According to r²SCAN, Ga6Sc5Ca (C2/m, No. 12) has a CIELAB lightness L* of 79, a CIELAB a* of -1, a yellowness (b*) of -2 and a chroma C* of 2.
At the r2SCAN+rVV10 shifted to the HSE06 gap level, washing soda (Na2CO3·10H2O) shows a refractive index along the b axis at 589 nm of 1.43, a RI at 589 nm (vibration direction 41° from a) of 1.45 and a RI at 589 nm (16° from the c axis) of 1.46. In the lab, it shows a refractive index of 1.425 (monoclinic, single value).
At the r2SCAN+rVV10 level, CdCs2Br2F2 (I4/mmm, No. 139) shows a number of electrons in occupied 2p states per F atom of 5.8 and a normalized first moment of the occupied F 2p projected density of states about the VBM of -1.94 eV.
At the r²SCAN level, MoScSi (Pnma, No. 62) (remark: metallic, and in good metals electrons carry most of the heat) shows a Pugh's ductility index (B/G) of 1.63, a P-wave velocity V_P of 7.03 km/s, a sound velocity v_T (shear mode) of 4.09 km/s, a Debye-averaged speed of sound of 4.53 km/s, a Debye temperature of 526 K and an amorphous limit of the lattice thermal conductivity of 1.3 W/(m K).
According to r²SCAN, Fe3Cr5 (Cmmm, No. 65) has an electronic DOS at the Fermi energy of 0.39 per eV per atom.
At the r2SCAN+U+rVV10 level, Fe2BaCsCl8 (C2/m, No. 12) shows a local magnetic moment on Fe of 3.72 μ_B.
According to r2SCAN+rVV10, YbSrCs2As2 (P-4m2, No. 115) has an average Cs Bader charge of 0.67 e, an average Sr Bader charge of 1.33 e, an average Yb Bader charge of 1.29 e and an average As Bader charge of -1.98 e.
According to r²SCAN, Er2HfS5 (Pnma) (remark: 4f levels left out) has a computed min. direct gap of 1.59 eV, a computed band gap with SOC of 1.54 eV and a computed direct band gap with SOC of 1.54 eV.